DFT results

formula & symmetry & method & result \\
\hline
AlHg$_{2}$CuTe$_{4}$ & I$\bar{4}$ & HSE06 & theoretical E$_{g}$^dir 0.96 eV; theoretical band gap with SOC 0.70 eV \\
Cs$_{2}$CdFeC$_{6}$N$_{6}$ & Fm$\bar{3}$m & r²SCAN & K$_{0}$ 54 GPa \\
Ni$_{2}$MgF$_{6}$ & P4$_{2}$/mnm & r²SCAN & E$_{f}$ -2.80 eV atom⁻¹ \\
GeSeS & P2$_{1}$/c & HSE06+D3 & net magnetization 0.00 μB per atom \\